First-principles data

Task: estimate the DFT-r2SCAN result for BC (Fm-3m).
Answer: mean atomic volume 5.8 A^3/atom

Task: estimate the r²SCAN+rVV10 result for SrI2·6H2O (P321).
Answer: mean atomic volume 12.6 A^3/atom